Calculated properties

gaseous SeH(SiH3), name: hydrido(silyl)selenium | B2GP-PLYP-D3(BJ)//ωB97X-D3(BJ) (remark: not checked against measurements; the ion is at best metastable) | adiabatic electron affinity -0.34 eV | anion vertical detachment energy 1.25 eV
gaseous GaH3(SMe2), name: (dimethyl sulfide)trihydridogallium | r²SCAN-D4//ωB97X-D3(BJ) (remark: not checked against measurements; the ion is at best metastable; a dipole-bound anion wouldn't show in this basis) | adiabatic electron affinity (the anion is in loosely held pieces) -0.10 eV
gaseous ZnEt2(NH3), name: amminediethylzinc | r²SCAN-D4//ωB97X-D3(BJ) (remark: not checked against measurements; more diffuse functions might bind the anion more; the ion is at best metastable; a dipole-bound anion wouldn't show in this basis) | adiabatic electron affinity (the anion is in loosely held pieces) -0.45 eV
gaseous InH3(PMe3), name: trihydrido(trimethylphosphine)indium | PBE0-D3(BJ)//ωB97X-D3(BJ) (remark: not checked against measurements; the ion is at best metastable; a dipole-bound anion wouldn't show in this basis) | adiabatic electron affinity (the anion is in loosely held pieces) -0.08 eV
gaseous NF2CF2 | ωB97M-V//ωB97X-D3(BJ) (remark: not checked against measurements) | adiabatic electron affinity (the anion is rearranged) 5.34 eV
gaseous thd, name: the neutral radical of the 2,2,6,6-tetramethyl-3,5-heptanedionato ligand | B2GP-PLYP-D3(BJ)//ωB97X-D3(BJ) | adiabatic electron affinity 2.89 eV
gaseous mmp, name: 1-methoxy-2-methyl-2-propoxyl radical | ωB97M-V//ωB97X-D3(BJ) | adiabatic electron affinity 1.93 eV
gaseous NiBr, name: nickel monobromide | ωB97M-V//ωB97X-D3(BJ) (remark: not checked against measurements; the double hybrid and the other functionals disagree; a ground state's spin is unsure) | adiabatic electron affinity 1.35 eV
gaseous Hf(NEt2)3, name: tris(diethylamido)hafnium | B2GP-PLYP-D3(BJ)//ωB97X-D3(BJ) (remark: not checked against measurements; more diffuse functions might bind the anion more) | adiabatic electron affinity 0.07 eV | anion vertical detachment energy 0.10 eV
gaseous CHF2CFOCH2CF3 | ωB97M-V//ωB97X-D3(BJ) (remark: not checked against measurements) | adiabatic electron affinity (the anion is in loosely held pieces) 3.31 eV
gaseous Mn(O2CH)2, name: bis(formato)manganese | r²SCAN-D4//ωB97X-D3(BJ) (remark: not checked against measurements; a ground state's spin is unsure) | adiabatic electron affinity 0.65 eV | anion vertical detachment energy 1.77 eV
gaseous SiClBr3, name: tribromochlorosilane | ωB97M-V//ωB97X-D3(BJ) (remark: not checked against measurements) | adiabatic electron affinity 1.13 eV | anion vertical detachment energy 2.88 eV
gaseous SnH3(OMe), name: trihydrido(methoxo)tin | PBE0-D3(BJ)//ωB97X-D3(BJ) (remark: not checked against measurements; the ion is at best metastable) | adiabatic electron affinity 0.07 eV | anion vertical detachment energy 1.57 eV
gaseous StBu, name: tert-butanethiyl radical | PBE0-D3(BJ)//ωB97X-D3(BJ) (remark: this method's mean absolute error is over its lab check's limit) | adiabatic electron affinity 1.92 eV
gaseous Cr(O)HEt, name: ethylhydridooxochromium | ωB97M-V//ωB97X-D3(BJ) (remark: not checked against measurements) | adiabatic electron affinity 1.84 eV
gaseous HfCl2(dmp), name: dichloro(3-dimethylaminopropyl)hafnium | ωB97M-V//ωB97X-D3(BJ) (remark: not checked against measurements) | adiabatic electron affinity 0.54 eV
gaseous CH2NHMe, name: methylaminomethyl radical | PBE0-D3(BJ)//ωB97X-D3(BJ) (remark: this method's mean absolute error is over its lab check's limit; more diffuse functions might bind the anion more; the ion is at best metastable) | adiabatic electron affinity -0.65 eV
gaseous C2F5, name: pentafluoroethyl radical | PBE0-D3(BJ)//ωB97X-D3(BJ) (remark: this method's mean absolute error is over its lab check's limit) | adiabatic electron affinity 1.63 eV
gaseous CH3C(OH)CHCO | ωB97M-V//ωB97X-D3(BJ) (remark: not checked against measurements) | adiabatic electron affinity (the anion is rearranged) 2.79 eV
gaseous Ta(NEt2)3, name: tris(diethylamido)tantalum | PBE0-D3(BJ)//ωB97X-D3(BJ) (remark: not checked against measurements; more diffuse functions might bind the anion more; the ion is at best metastable) | adiabatic electron affinity -0.03 eV | anion vertical detachment energy 0.13 eV
gaseous SiMe2(nPr), name: dimethyl(propyl)silicon | r²SCAN-D4//ωB97X-D3(BJ) (remark: this method's mean absolute error is over its lab check's limit) | adiabatic electron affinity 0.79 eV
gaseous ZrCpMe2, name: (cyclopentadienyl)dimethylzirconium | PBE0-D3(BJ)//ωB97X-D3(BJ) (remark: not checked against measurements; a ground state's spin is unsure) | adiabatic electron affinity 0.23 eV | anion vertical detachment energy 0.31 eV
gaseous CF3CH=CHF, name: (E)-1,3,3,3-tetrafluoropropene | r²SCAN-D4//ωB97X-D3(BJ) (remark: this method's mean absolute error is over its lab check's limit; the ion is at best metastable) | adiabatic electron affinity -0.18 eV
gaseous SiMe2(nBu), name: butyldimethylsilicon | PBE0-D3(BJ)//ωB97X-D3(BJ) (remark: this method's mean absolute error is over its lab check's limit) | adiabatic electron affinity 0.79 eV